Calculated properties

According to r2SCAN meta-GGA, Sn2Pt3PdLa2 (P3m1) has an unscreened Drude plasma energy of 4.98 eV, a smallest principal Drude plasma energy ħω_p of 3.83 eV, a lowest plasmon energy of 12.43 eV, a −ε′/ε″ (633 nm) of 0.11, a total solar absorptance of an opaque surface of 44 % and a visible light transmittance of a 10 nm film of 44 %.
According to r2SCAN meta-GGA, MoPd2Ge3 (Pmc21) has an unscreened Drude plasma energy of 3.20 eV, a smallest principal Drude plasma energy ħω_p of 2.23 eV, a lowest plasmon energy of 18.93 eV, a total solar absorptance of an opaque surface of 49 %, a visible light transmittance of a 10 nm film of 22 % and a hyperbolic spectral bandwidth Δ(ħω) of 0.00 eV.
According to r2SCAN meta-GGA, YCo2Ga3 (P6/mmm) has an unscreened Drude plasma energy of 1.88 eV, a smallest principal Drude plasma energy ħω_p of 1.78 eV, a lowest plasmon energy of 14.92 eV, a −ε′/ε″ (633 nm) of 0.15, a total solar absorptance of an opaque surface of 46 % and a visible light transmittance of a 10 nm film of 35 %.
At the r2SCAN meta-GGA level, Ti4C2ON (P2/m) shows an unscreened Drude plasma energy of 5.31 eV, a smallest principal Drude plasma energy ħω_p of 4.31 eV, a lowest plasmon energy of 12.01 eV, a −ε′/ε″ (633 nm) of 0.29, a total solar absorptance of an opaque surface of 44 % and a visible light transmittance of a 10 nm film of 52 %.
At the r2SCAN meta-GGA level, Y4GeN3 (P63/mmc) shows an unscreened Drude plasma energy of 3.20 eV, a smallest principal Drude plasma energy ħω_p of 1.31 eV, a lowest plasmon energy of 13.20 eV, a −ε′/ε″ (633 nm) of 0.26, a total solar absorptance of an opaque surface of 53 % and a visible light transmittance of a 10 nm film of 58 %.
According to r2SCAN meta-GGA, Zn5Y4Sr (P4/mmm) has an unscreened Drude plasma energy of 3.54 eV, a smallest principal Drude plasma energy ħω_p of 2.12 eV, a lowest plasmon energy of 12.30 eV, a total solar absorptance of an opaque surface of 45 %, a visible light transmittance of a 10 nm film of 28 % and a hyperbolic spectral bandwidth Δ(ħω) of 0.00 eV.
At the r2SCAN meta-GGA level, BiAu2As (R-3m) shows an unscreened Drude plasma energy of 7.45 eV, a smallest principal Drude plasma energy ħω_p of 6.42 eV, a lowest plasmon energy of 9.91 eV, a −ε′/ε″ (633 nm) of 0.94, a total solar absorptance of an opaque surface of 20 % and a visible light transmittance of a 10 nm film of 15 %.
According to r2SCAN meta-GGA, AlAgBa (C2/m) has an unscreened Drude plasma energy of 2.94 eV, a smallest principal Drude plasma energy ħω_p of 2.33 eV, a lowest plasmon energy of 8.90 eV, a −ε′/ε″ (633 nm) of 0.07, a total solar absorptance of an opaque surface of 47 % and a visible light transmittance of a 10 nm film of 31 %.
At the r2SCAN meta-GGA level, Zn2Pd5MgY2 (P4/mbm) shows an unscreened Drude plasma energy of 4.10 eV, a smallest principal Drude plasma energy ħω_p of 3.28 eV, a −ε′/ε″ (633 nm) of 0.66, a total solar absorptance of an opaque surface of 36 %, a visible light transmittance of a 10 nm film of 36 % and a hyperbolic spectral bandwidth Δ(ħω) of 0.00 eV.
According to r2SCAN meta-GGA, Hf2MoAu (P4/mmm) has an unscreened Drude plasma energy of 4.90 eV, a smallest principal Drude plasma energy ħω_p of 4.72 eV, a lowest plasmon energy of 13.98 eV, a total solar absorptance of an opaque surface of 44 %, a visible light transmittance of a 10 nm film of 26 % and a hyperbolic spectral bandwidth Δ(ħω) of 0.00 eV.
According to r2SCAN meta-GGA, WPt9Ga2 (P4/mmm) has an unscreened Drude plasma energy of 2.63 eV, a smallest principal Drude plasma energy ħω_p of 1.84 eV, a total solar absorptance of an opaque surface of 40 %, a visible light transmittance of a 10 nm film of 10 %, a hyperbolic spectral bandwidth Δ(ħω) of 0.00 eV and an average interband contribution to Im(ε) in the 800–2500 nm range of 37.
According to r2SCAN meta-GGA, GaIr4La2P3 (P-4m2) has an unscreened Drude plasma energy of 3.41 eV, a smallest principal Drude plasma energy ħω_p of 2.22 eV, a lowest plasmon energy of 16.56 eV, a total solar absorptance of an opaque surface of 50 %, a visible light transmittance of a 10 nm film of 31 % and a hyperbolic spectral bandwidth Δ(ħω) of 0.00 eV.
According to r2SCAN meta-GGA, Zr4InC2S (P-6m2) has an unscreened Drude plasma energy of 2.99 eV, a smallest principal Drude plasma energy ħω_p of 1.82 eV, a lowest plasmon energy of 16.86 eV, a total solar absorptance of an opaque surface of 48 %, a visible light transmittance of a 10 nm film of 31 % and a hyperbolic spectral bandwidth Δ(ħω) of 0.00 eV.
At the r2SCAN meta-GGA level, AlHf4S8 (F-43m) shows an unscreened Drude plasma energy of 2.28 eV, a lowest plasmon energy of 20.24 eV, a total solar absorptance of an opaque surface of 71 %, a visible light transmittance of a 10 nm film of 83 % and an average interband contribution to Im(ε) in the 800–2500 nm range of 8.4.
At the r2SCAN meta-GGA level, Zn5Ba2Ge3 (Ibam) shows an unscreened Drude plasma energy of 3.29 eV, a smallest principal Drude plasma energy ħω_p of 2.70 eV, a lowest plasmon energy of 11.76 eV, a total solar absorptance of an opaque surface of 45 %, a visible light transmittance of a 10 nm film of 21 % and a hyperbolic spectral bandwidth Δ(ħω) of 0.00 eV.
According to r2SCAN meta-GGA, NbGe (Cmcm) has an unscreened Drude plasma energy of 2.78 eV, a smallest principal Drude plasma energy ħω_p of 2.05 eV, a lowest plasmon energy of 19.45 eV, a total solar absorptance of an opaque surface of 47 %, a visible light transmittance of a 10 nm film of 21 % and a hyperbolic spectral bandwidth Δ(ħω) of 0.00 eV.
At the r2SCAN meta-GGA level, Sc3IrZn2 (Cmmm) shows an unscreened Drude plasma energy of 3.99 eV, a smallest principal Drude plasma energy ħω_p of 3.36 eV, a lowest plasmon energy of 13.47 eV, a −ε′/ε″ (633 nm) of 0.09, a total solar absorptance of an opaque surface of 46 % and a visible light transmittance of a 10 nm film of 31 %.
According to r2SCAN meta-GGA, Sn3Ni2Ca3 (Cmcm) has an unscreened Drude plasma energy of 3.37 eV, a smallest principal Drude plasma energy ħω_p of 2.68 eV, a lowest plasmon energy of 12.96 eV, a total solar absorptance of an opaque surface of 47 %, a visible light transmittance of a 10 nm film of 31 % and a hyperbolic spectral bandwidth Δ(ħω) of 0.00 eV.
According to r2SCAN meta-GGA, Au2AgPd5 (Pbam) has an unscreened Drude plasma energy of 4.83 eV, a smallest principal Drude plasma energy ħω_p of 4.65 eV, a −ε′/ε″ (633 nm) of 0.56, a total solar absorptance of an opaque surface of 33 %, a visible light transmittance of a 10 nm film of 27 % and a hyperbolic spectral bandwidth Δ(ħω) of 0.00 eV.
At the r2SCAN+rVV10 level, ScBa3Te5 (P63/mcm) shows an unscreened Drude plasma energy of 2.64 eV, a smallest principal Drude plasma energy ħω_p of 0.17 eV, a lowest plasmon energy of 1.62 eV, a threshold photon energy ħω_ib for interband absorption of 0.38 eV, a width of the transparency window above the plasmon of 0.00 eV and a total solar absorptance of an opaque surface of 67 %.
According to r2SCAN meta-GGA, ScMg3Zn4 (I4/mmm) has an unscreened Drude plasma energy of 5.87 eV, a smallest principal Drude plasma energy ħω_p of 5.80 eV, a lowest plasmon energy of 12.82 eV, a −ε′/ε″ (633 nm) of 0.71, a total solar absorptance of an opaque surface of 29 % and a visible light transmittance of a 10 nm film of 22 %.
At the r2SCAN+rVV10 level, SnNi2Te2 (P63/mmc) shows an unscreened Drude plasma energy of 4.47 eV, a smallest principal Drude plasma energy ħω_p of 2.77 eV, a lowest plasmon energy of 17.50 eV, a total solar absorptance of an opaque surface of 41 %, a visible light transmittance of a 10 nm film of 26 % and a hyperbolic spectral bandwidth Δ(ħω) of 0.00 eV.
At the r2SCAN+rVV10 level, GaNiTe (R-3m) shows an unscreened Drude plasma energy of 4.74 eV, a smallest principal Drude plasma energy ħω_p of 3.44 eV, a lowest plasmon energy of 17.09 eV, a total solar absorptance of an opaque surface of 48 %, a visible light transmittance of a 10 nm film of 34 % and a hyperbolic spectral bandwidth Δ(ħω) of 0.00 eV.
According to r2SCAN meta-GGA, Al8Ni4Mg (I4/mmm) has an unscreened Drude plasma energy of 4.58 eV, a smallest principal Drude plasma energy ħω_p of 4.13 eV, a lowest plasmon energy of 17.57 eV, a −ε′/ε″ (633 nm) of 0.04, a total solar absorptance of an opaque surface of 37 % and a visible light transmittance of a 10 nm film of 23 %.
At the r2SCAN meta-GGA level, Zn2Pt3Sr3 (Cmcm) shows an unscreened Drude plasma energy of 2.98 eV, a smallest principal Drude plasma energy ħω_p of 2.50 eV, a lowest plasmon energy of 7.05 eV, a −ε′/ε″ (633 nm) of 0.09, a total solar absorptance of an opaque surface of 45 % and a visible light transmittance of a 10 nm film of 35 %.
According to r2SCAN meta-GGA, SrMgInAl2 (Imm2) has an unscreened Drude plasma energy of 4.19 eV, a smallest principal Drude plasma energy ħω_p of 2.80 eV, a lowest plasmon energy of 11.82 eV, a total solar absorptance of an opaque surface of 42 %, a visible light transmittance of a 10 nm film of 18 % and a hyperbolic spectral bandwidth Δ(ħω) of 0.32 eV.
At the r2SCAN meta-GGA level, Sn7Ca (Fm-3m) shows an unscreened Drude plasma energy of 5.48 eV, a lowest plasmon energy of 13.18 eV, a −ε′/ε″ (633 nm) of 1.6, a total solar absorptance of an opaque surface of 13 %, a visible light transmittance of a 10 nm film of 13 % and an average interband contribution to Im(ε) in the 800–2500 nm range of 126.
According to r2SCAN meta-GGA, SnPdRh (Pnma) has an unscreened Drude plasma energy of 4.15 eV, a smallest principal Drude plasma energy ħω_p of 3.73 eV, a lowest plasmon energy of 19.03 eV, a −ε′/ε″ (633 nm) of 0.18, a total solar absorptance of an opaque surface of 41 % and a visible light transmittance of a 10 nm film of 28 %.
According to r2SCAN meta-GGA, NiHf6Sb2 (P-62m) has an unscreened Drude plasma energy of 3.34 eV, a smallest principal Drude plasma energy ħω_p of 1.39 eV, a lowest plasmon energy of 18.23 eV, a −ε′/ε″ (633 nm) of 0.01, a total solar absorptance of an opaque surface of 46 % and a visible light transmittance of a 10 nm film of 26 %.
At the r2SCAN meta-GGA level, AlAg3Sr (Cmcm) shows an unscreened Drude plasma energy of 4.13 eV, a smallest principal Drude plasma energy ħω_p of 3.22 eV, a lowest plasmon energy of 8.12 eV, a −ε′/ε″ (633 nm) of 0.92, a total solar absorptance of an opaque surface of 29 % and a visible light transmittance of a 10 nm film of 34 %.
According to r2SCAN+rVV10, Au3TiTe4 (P-43m) has an unscreened Drude plasma energy of 2.58 eV, a lowest plasmon energy of 14.56 eV, a total solar absorptance of an opaque surface of 64 %, a visible light transmittance of a 10 nm film of 41 % and an average interband contribution to Im(ε) in the 800–2500 nm range of 4.2.
At the r2SCAN meta-GGA level, Sn4Mg3CaSr2 (P-4m2) shows an unscreened Drude plasma energy of 3.65 eV, a smallest principal Drude plasma energy ħω_p of 0.51 eV, a lowest plasmon energy of 11.42 eV, a total solar absorptance of an opaque surface of 48 %, a visible light transmittance of a 10 nm film of 22 % and a hyperbolic spectral bandwidth Δ(ħω) of 0.84 eV.